{"compound": "Bi4Se4I3Br", "space_group": "Cm", "method": "rVV10", "bulk modulus B [GPa]": 21}